YF₃(s) (Pnma), etch reaction YF3(s) + 2 HBr(g) → YFBr2(g) + 2 HF(g) by RPBE//r²SCAN+rVV10 (remark: only r2SCAN+rVV10 has a lab check's verdict) → overall reaction energy per atom removed 2.68 eV
added bromine atom in amorphous WN, in one cell, at the most stable site, with nearby atoms W 2.55, W 2.73, N 2.79, N 2.81, W 2.84, N 2.88 Å away by r2SCAN (remark: a most stable site has a host atom moved to another place, and a lower one may have been missed; a learned potential made the glass) → Bader charge of Br -0.47 e, rough partial volume of Br 31.7 Å³, largest displacement of a host atom (one of W) 1.87 Å
hydroxylated wurtzite ZnO(0001), with 5.6 bridging OH per nm², surface Zn atom (bonded to 3 O, and to N of the adsorbate; 1.3 Å below the adsorbate-free surface's top heavy atom; one of 3 alike) beside the adsorbed product of the step OH* + N2H4 → NHNH2* + H2O, coverage 0.92 per nm² by r²SCAN ΔSCF on r²SCAN+rVV10 geometries (remark: the slab has an unscreened polarization field; the product may have lower forms) → final-state (screening) part of the Zn 2p3/2 shift (relative to the substrate's own line) 0.06 eV
clean monoclinic HfO₂(1̄11) surface, C atom (bonded to 3 H and Al) of intact adsorbed AlMe2(OiPr), surface concentration Γ = 0.76 nm⁻² by r²SCAN ΔSCF on r²SCAN+rVV10 geometries (remark: not checked against measurements) → core-level C 1s binding-energy shift (relative to C bonded to 3 H and Al in gaseous AlMe2(OiPr), 1.95 Å from its heavy neighbour) -1.12 eV, initial-state part of the C 1s shift (relative to C bonded to 3 H and Al in gaseous AlMe2(OiPr), 1.95 Å from its heavy neighbour) -0.15 eV, final-state (screening) part of the C 1s shift (relative to C bonded to 3 H and Al in gaseous AlMe2(OiPr), 1.95 Å from its heavy neighbour) -0.97 eV
TaN (#187), freestanding [21̄1̄0]-oriented nanowire, 1.56 nm in diameter,, 52 atoms/cell, cell formula Ta₂₆N₂₆ by RPBE on rescaled r²SCAN geometries → largest atomic magnetic moment 0.34 μB, lowest atomic magnetic moment (negative if opposed to the largest) -0.01 μB, net sum of the atomic magnetic moments (per 52-atom cell) 1.57 μB
SiGe etching by aqueous HF₂⁻ plus NH₄⁺ (cluster Si(OH)₃-GeH₃, Si-Ge bond broken), microsolvated by 3 additional H2O, c(preassociated etchant) = 1 mol/L, associative path by ωB97M-V/SMD//B3LYP-D4 (remark: this method missed its lab check; ωB97M-V's barriers for Ge and SiGe are far above those from measured etch rates) → Gibbs energy barrier at 25 °C (largest rise from the reactants or any minimum reached first) 41.5 kJ/mol, log10 of the Eyring rate per bond in s⁻¹ (25 °C, 1 mol/L of preassociated etchant) 5.5
H/Ge(111) (1 ML, on-top sites), ordered monolayer of the alkene C8H8 (Ge-H* + R-CH=CH2 → Ge-CH2CH2R*, R = phenyl), grafting density 4.81 molecules/nm², 2 per simulation cell by rev-vdW-DF2 (remark: this kind of calculation missed its lab check; such changes were mostly too negative) → change in work function on coating (the step in the vacuum level, with no band bending) -0.66 eV
polar orthorhombic (Pca21) Hf0.25Zr0.75O2 with Y on 6.25% of the cation sites and compensating vacancies on 1.56% of the O sites, stress-free, one quasi-random Zr23Hf7Y2O63 cell, uniform polarization reversal with the polar and spacer layers swapping roles by r²SCAN+rVV10 → mean travel of the anions relative to the cations 0.528 Å, effective charge of an anion over its travel -1.97 e
β-Si₃N₄(0001) surface terminated with 6.0 NH₂ and 6.0 NH per nm², band of the bend of NH bonded to two Si (the lower in wavenumber of 2 such; one mode per cell) at the reacting site before the step N-HfCl(NH2)2* + NH3 → N-Hf(NH2)3* + HCl (earlier: HfCl4 binds at N-H and loses Cl as HCl, then NH3 replaces the grafted group's Cl with NH2, releasing HCl (twice)), slab model with a cell area of 1.5 nm² by r²SCAN+rVV10 (remark: such values missed their lab check in r2SCAN+rVV10; less sure, as it couples to atoms that were held) → harmonic wavenumber 715 cm-1, harmonic wavenumber with D in place of H 524 cm-1
zincblende AlSb, Fe interstitial, 1×10^20 uncharged defects per cm³, each with 2 unpaired electrons by r²SCAN + T-matrix and Boltzmann transport (remark: this method missed its lab check; leaves out scattering by the defect's spin or reorientation) → lattice thermal conductivity at 200 K 47.3 W/(m K), lattice thermal conductivity at 400 K 26.5 W/(m K), lattice thermal conductivity at 600 K 18.1 W/(m K)
NiSi₂ (#225), substitutional Nb impurity at the Ni site, rich limits from the elemental reference phases or the onset of spontaneous vacancy formation, neglecting secondary compound phases by optB86b-vdW on r²SCAN geometries (remark: not checked against measurements) → solution energy (Ni-rich, Nb from bulk Nb) 2.65 eV, solution energy (Si-rich, Nb from bulk Nb) 1.66 eV
β-Ga₂O₃ (#12), substitutional Mo impurity at the Ga site, charge 0, spin 3/2, on the Ga site with 6 O at a mean 2.00 Å, about Cs symmetry, nucleus: Mo with 6 O at 2.06 to 2.13 Å, part of the defect and with the most spin by PBEsol on HSE06 geometries → net spin on the atom (in its Voronoi cell) 2.307 electrons
Mo₃Si (#223), randomly distributed O interstitials, 6.2 for every 100 atomic sites of the perfect crystal by PBEsol (remark: the interstitials may not be on their most stable site; not fully relaxed) → density of states at the Fermi level 0.50 states/(eV atom)
clean Rh(111), band of the symmetric C-H stretch of CH2 bonded to C and Zn (mixed with the antisymmetric C-H stretch of CH3 bonded to C; one mode per cell) at the reacting site after the step ZnEt2 → ZnEt* + Et*, slab model with a cell area of 1.0 nm² by PBEsol (remark: the product may have lower forms) → mean length of the stretching bonds 1.105 Å
amorphous InGaZnO₄ network, reaction Zn-O + CH3OH → Zn-OCH3 + H-O of one molecule with one Zn-O bond, minimum over the sampled bonds of this type by rev-vdW-DF2 on r²SCAN+rVV10 geometries (remark: the same calculation in r2SCAN+rVV10 missed its lab check on reaction energies; a learned potential made the glass; the search is unsure in glasses with a metal; the attacked bond doesn't fully break) → reaction energy (from the free gas and the empty glass, negative if favourable) 0.46 eV
hydroxyl-covered α-Al₂O₃(0001) bearing 5.1 bridging and 5.1 terminal OH per nm², surface O atom (bonded to 3 Al; 2.5 Å below the adsorbate-free surface's top heavy atom) beside intact adsorbed HfCl4, surface concentration Γ = 0.73 nm⁻² by r²SCAN on r²SCAN+rVV10 geometries (remark: a bond of the surface opens) → Bader charge of O (ground state) -1.65 e, Bader charge of O (with the core hole, counting its charge) -0.93 e
A-type La₂O₃, substitutional Co impurity at the La site by DD-RSH-CAM → distance from the Co atom to its nearest neighbour, O (charge -4) 2.05 Å, displacement of the Co atom from the lattice site (charge -4) 1.07 Å
amorphous InGaZnO_x (In/Ga/Zn molar ratio 3/1/2), Zn atom (bonded to 4 O; to 5 O without the defect; 2.60 Å from the defect) at an O vacancy holding two H (charge 0; as two H on metals; the missing O was bonded to 4 In; nearest metals In at 2.1 Å, In at 2.2 Å, In at 2.5 Å, In at 2.5 Å and Ga at 3.6 Å) by r2SCAN (remark: such values missed their lab check; a learned potential made the glass) → quadrupole coupling C_Q of ⁶⁷Zn -24.9 MHz, field-gradient asymmetry η 0.56
decomposition of surface-bound Ir(CH₂CHCH₂)(CO)₃ to surface-bound Ir(CH₂CCH₂)(CO)₃ and H on Ir(111) with 5.6 coadsorbed NH per nm², periodic surface cell of 1.61 square nanometres by rev-vdW-DF2 (remark: this method missed its lab check on clean surfaces' barriers; the layer has a lower arrangement that the search missed; the layer rearranges into a higher form than its reference, and a lower one may exist; the search may have missed a lower arrangement of the layer) → energy of the transition state relative to the gas-phase reactant -2.51 eV, energy of the transition state less that on the clean surface, both relative to the gas 0.96 eV
cubic BN, substitutional vanadium impurity at the B site, charge -1, spin 3/2, about C3v symmetry, nucleus: N with 4 B at 1.53 to 1.57 Å, 4.03 Å from the atom with the most spin, mean of 3 alike by HSE06 → principal ¹⁴N hyperfine value (smallest in size) 4.00 MHz, principal ¹⁴N hyperfine value (middle in size) 4.02 MHz, principal ¹⁴N hyperfine value (largest in size) 4.52 MHz, core-polarization part of the isotropic ¹⁴N hyperfine coupling -0.02 MHz
bare Ru(0001), surface Ru atom (bonded to 9 Ru, and to 2 C of the adsorbate; 0.1 Å above the adsorbate-free surface's top heavy atom; one of 2 alike) beside intact adsorbed HfCp2Cl2, coverage 0.99 per nm² by r²SCAN ΔSCF on r²SCAN+rVV10 geometries (remark: its lab check passed, but had no case like this; partly dissociated, with a bond stretched by over 18%) → core-level Ru 3d5/2 binding energy (from the Fermi level, calibrated to one measured line) 279.72 eV, core-level Ru 3d5/2 binding-energy shift (relative to the substrate's own line) -0.28 eV, initial-state part of the Ru 3d5/2 shift (relative to the substrate's own line) -0.31 eV, final-state (screening) part of the Ru 3d5/2 shift (relative to the substrate's own line) 0.03 eV
the aqueous cleavage of the In-O bond of InCl2(H2O)-OIn(OH)2(H2O) (a cluster model of In2O3) by HCl, 3 further explicit waters, etchant at 1 mol/L, its parts already together, a path on which the metal first binds the new group by ωB97M-V/C-PCM//B3LYP-D4 (remark: this method missed its lab check; the change with temperature is unreliable; the metal has fewer neighbors than in many solids, so may react far more easily than its film; the metal may hold too few waters; ωB97M-V's barriers on metals are below measured ones; forms with a further bridge, which can be much lower, were left out) → log10 of the Eyring rate per bond in s⁻¹ (80 °C, 1 mol/L of preassociated etchant) 5.6
α-cristobalite SiO2(101) with 4.9 single silanols per nm², Sb atom (in C8H23OSb2Si2; bonded to O and Sb, and to O of the surface) of the adsorbed product of the step O-Sb(OEt)2* + Sb(SiMe3)3 → O-Sb(OEt)(Sb(SiMe3)2)* + SiMe3(OEt) (earlier: Sb(OEt)3 binds at O-H and loses OEt as EtOH), coverage 0.61 per nm² by PBEsol ΔSCF on r²SCAN+rVV10 geometries (remark: its lab check passed, but had no case like this; its calibration, in a metal, may not carry over; the product may have lower forms; less sure, as electrons probably drifted into a level that the hole pulls down) → core-level Sb 3d5/2 binding energy (from the vacuum level of the adsorbate-free surface, calibrated to one measured line) 535.43 eV
extra platinum atom in fluorosilicate glass (SiOF) with F content of 7%, q = +2, midgap Fermi level, mean over the most stable site in each supercell by PBEsol on r²SCAN geometries (remark: not checked against measurements; the glass is a bond-switching model) → solution energy (against bulk Pt) 6.92 eV, solution energy (against a free Pt atom) 0.50 eV